{"compound": "CH2CH2I adsorbed on Rh(111) precovered with hexafluoroacetylacetonate at 1.3 per nm²", "system": "1.57 nm² cell, hfac: hexafluoroacetylacetonate", "method": "rev-vdW-DF2", "remark": "an adsorbed state may be short-lived", "minimum bond length from adsorbed-species carbon to surface rhodium [Å]": 2.11, "minimum bond length from adsorbed-species iodine to surface rhodium [Å]": 2.64, "C-H bond length of the adsorbed species [Å]": 1.10, "d(C–C) in the adsorbate [Å]": 1.49, "C-I bond length of the adsorbed species [Å]": 2.25}